Calculated properties

Task: estimate the TM result for neutral v_Y in yttrium scandium boride (YScB4) [P6/mmm] (24-site supercell, all Δμ = 0 relative to the elemental phases) (remark: doubtful: it includes the strain energy of another functional's geometry).
Answer: formation energy 4.69 eV

Q: What does r2SCAN give for neutral Sb_Bi in Ga2SbBi [P-4m2] (32-site supercell, all Δμ = 0 relative to the elemental phases)?
A: The formation energy is -0.43 eV.

Task: estimate the HSE06 result for neutral B_i in intermetallic Y3Au2Al [P4/mmm] (24-site supercell, all Δμ = 0 relative to the elemental phases) (remark: doubtful: it includes the strain energy of another functional's geometry).
Answer: formation energy 0.98 eV

Q: What does HSE06 give for neutral C_i in intermetallic HfRuGa5 [P4/mmm] (28-site supercell, all Δμ = 0 relative to the elemental phases) (remark: doubtful: it includes the strain energy of another functional's geometry)?
A: The formation energy is 1.59 eV.

Task: estimate the MACE-MPA-0 (machine-learned potential) result for a neutral Al vacancy (next to 10 Al and 2 Ni) in NiAl3 [Pmmm] (32-atom cell, Ni-rich) (remark: doubtful: it relaxed to a cell whose proportions differ from the given one's by over 8%).
Answer: formation energy -0.10 eV

Task: estimate the r2SCAN result for neutral v_In (next to 1 Al, 4 In and 7 Mg) in intermetallic Mg5In6Al [Immm] (36-site supercell, all Δμ = 0 relative to the elemental phases).
Answer: formation energy 0.73 eV

Q: What does rSCAN give for a neutral Ru vacancy in Ru2CoAl3 [P4/mmm] (24-atom cell, from the pure elements) (remark: doubtful: it includes the strain energy of another functional's geometry)?
A: The formation energy is 1.44 eV.

Q: What does rev-vdW-DF2 give for neutral v_Se (site 2 of 6) in PtHf4Se6Te4 [P3m1] (45-site supercell, all Δμ = 0 relative to the elemental phases) (remark: doubtful: it includes the strain energy of another functional's geometry)?
A: The formation energy is 3.82 eV.

Task: estimate the PBEsol result for neutral v_Cd in ordered Cd0.25Hg0.75Te [I-42m] (32-site supercell, all Δμ = 0 relative to the elemental phases) (remark: doubtful).
Answer: formation energy 1.87 eV

Q: What does PBEsol give for neutral v_Au in intermetallic TaFe4Au [F-43m] (24-site supercell, all Δμ = 0 relative to the elemental phases)?
A: The formation energy is 3.00 eV.

Q: What does PBEsol give for neutral Va_Ra in radium vanadium niobium oxide (Ra2VNbO6) [Fm-3m] (30-site supercell, all Δμ = 0 relative to the elemental phases) (remark: not the ground state)?
A: The formation energy is 4.48 eV.

Q: What does r2SCAN give for a neutral Ba vacancy in BaAuGa [P213] (24-atom cell, from the pure elements) (remark: doubtful: it includes the strain energy of another functional's geometry)?
A: The formation energy is 2.70 eV.

Q: What does LDA give for a neutral Ni-on-Co antisite in Co3NiO8 [R-3m] (24-atom cell, from the pure elements) (remark: doubtful: it includes the strain energy of another functional's geometry)?
A: The formation energy is 0.70 eV.

Q: What does LDA give for a neutral O vacancy in TeOSe [P21/m] (24-atom cell, from the pure elements) (remark: doubtful: it includes the strain energy of another functional's geometry)?
A: The formation energy is 2.51 eV.

Q: What does vdW-DF3-opt1 give for a neutral Au vacancy in BaCaAu2As2 [P-3m1] (24-atom cell, from the pure elements) (remark: doubtful: it includes the strain energy of another functional's geometry)?
A: The formation energy is 0.91 eV.

Task: estimate the LAK result for neutral v_O (next to 1 Li and 1 Ta) in lithium barium tantalum oxide (LiBa3Ta2O9) [P-3m1] (30-site supercell, all Δμ = 0 relative to the elemental phases) (remark: doubtful: it includes the strain energy of another functional's geometry).
Answer: formation energy -0.12 eV

Q: What does MACE-MPA-0 (machine-learned potential) give for neutral v_O (site 3 of 4) in CuI2O6 [P21/m] (36-site supercell, all Δμ = 0 relative to the elemental phases) (remark: doubtful: it includes the strain energy of another functional's geometry)?
A: The formation energy is 1.70 eV.

Q: What does PET-OMAD-S (machine-learned potential) give for neutral B_i in intermetallic TaPt12Al3 [P4/mmm] (32-site supercell, all Δμ = 0 relative to the elemental phases)?
A: The formation energy is 1.52 eV.

Q: What does r2SCAN give for neutral Rh_i in zirconium rhodium arsenide (ZrRhAs) [F-43m] (24-site supercell, all Δμ = 0 relative to the elemental phases)?
A: The formation energy is 2.27 eV.

Q: What does MACE-MPA-0 (machine-learned potential) give for neutral v_Zn (site 4 of 6) in Zn3CdS3Te [P3m1] (48-site supercell, all Δμ = 0 relative to the elemental phases)?
A: The formation energy is 3.24 eV.

Task: estimate the HSE06 result for neutral v_Ni (site 2 of 2) in intermetallic Ni6InSn [P-6m2] (24-site supercell, all Δμ = 0 relative to the elemental phases) (remark: doubtful: it includes the strain energy of another functional's geometry).
Answer: formation energy 0.80 eV

Q: What does TM give for a neutral Ag vacancy (site 2 of 2) in Ag2GaSnSe4 [I-4] (40-atom cell, from the pure elements) (remark: doubtful: it includes the strain energy of another functional's geometry)?
A: The formation energy is -0.71 eV.

Q: What does r2SCAN give for neutral v_Ni in iron nickel zinc nitride (Fe2NiZnN) [P4/mmm] (30-site supercell, all Δμ = 0 relative to the elemental phases)?
A: The formation energy is 0.77 eV.

Q: What does HSE06+D3(BJ) give for a neutral Li interstitial in HfPt4S2Se8 [P-3m1] (45-atom cell, from the pure elements) (remark: doubtful: it includes the strain energy of another functional's geometry)?
A: The formation energy is -1.75 eV.